Computed values

In3La9N2 [P-3m1, #164], O on the N site, 1 in 4; r²SCAN; substitution energy -2.7 eV
NiPdGe [P4/nmm, #129], Bi on the Pd site, 1 in 8; r²SCAN; substitution energy 3.8 eV